Simulation summary

formula & symmetry & case & method & remark & result \\
\hline
In2GaAlAs3P & Cm & - & DD-RSH-CAM & - & calculated smallest direct gap 1.312 eV \\
Mg1 Ni1 Sc1 & P-62m, #189 & - & DFT-PBEsol & - & volume 17.1 Å³/atom \\
Mn3 S2 Te2 Zn1 & R3m, #160 & - & PBEsol+DMFT & not the ground state & largest lasting moment of a d shell in the paramagnet 4.834 μB; largest instantaneous moment of a d shell 4.851 μB \\
Br1 I1 Nb1 O1 & P1, #1 & - & HSE06+D3(BJ) & - & bulk modulus 34 GPa \\
RuRhGaGe & F-43m & - & DFT-PBEsol & - & elastic constant C44 58.67 GPa; Drude plasma energy (mean over directions) 3.780 eV; resistivity times mean free path, ρλ (mean over directions) 22.56 10⁻¹⁶ Ω m²; Poisson's ratio (Hill average) 0.356; longitudinal speed of sound in a polycrystal 5.436 km/s; transverse speed of sound in a polycrystal 2.570 km/s \\
MnFe2Co3 & P4/mmm & +1.2% biaxial strain in the (110) plane & MACE-MPA-0 (machine-learned potential) & - & volume 11.9 Å³/atom \\
half-Heusler TiCoSb & - & -0.75% equibiaxial strain in (001) & PET-MAD-S 1.6 (machine-learned potential) & - & energy relative to the unstrained cell 1.967 meV/atom; mean in-plane stress, positive in tension -2.491 GPa \\
B1 Cu1 O2 & I-42d, #122 & - & DFT-PBEsol & - & elastic constant C33 315.3 GPa; elastic constant C44 74.07 GPa; Poisson's ratio (Hill average) 0.347; longitudinal speed of sound in a polycrystal 7.711 km/s; transverse speed of sound in a polycrystal 3.728 km/s; elastic Debye temperature 624.2 K \\
As1 Cu1 Rh1 & F-43m, #216 & - & AM05 & without LO-TO splitting & highest zone-center phonon frequency 244 cm-1 \\
Al3 Fe2 Ru1 & P4/mmm, #123 & - & HSEsol & doubtful: it relaxed to a cell whose proportions differ from the given one's by over 8% & density of states within about 0.2 eV of the Fermi level 0.284 states/eV per atom; spin polarisation near the Fermi level -20.18 %; largest spin moment on one atom 2.627 μB \\
Au2 Lu1 Mg1 Zn2 & P-3m1, #164 & - & PET-OMat-S (machine-learned potential) & - & lowest optical phonon at the zone centre (negative if imaginary) 51.10 cm⁻¹ \\
Ba3 Bi4 Cs4 Sr1 & I-42m, #121 & - & DFT-PBEsol & - & hole mass (harmonic mean over directions) 0.795 m_e; shear modulus (Hill average) 5.32 GPa; Young's modulus (Hill average) 13.94 GPa; highest zone-centre vibration of the computed cell 116.7 cm⁻¹; energy of mixing from CsSrBi and CsBaBi in the P4/nmm structure 2.158 meV/atom; Poisson's ratio (Hill average) 0.309 \\